Computed values

YAl3 [P6_3/mmc, hexagonal] (Al excess of 0.2 at.%) was studied in RPBE + transition-state theory with r2SCAN vibrations (remark: the same calculation in r2SCAN missed its lab check on diffusion in compounds; a lower path may exist), where its log10 D_Y (cm²/s) at 100 °C, ∥ c, net transport, not tracer equals -44.7 and its log10 D_Y (cm²/s) at 400 °C, ∥ c, net transport, not tracer equals -25.5.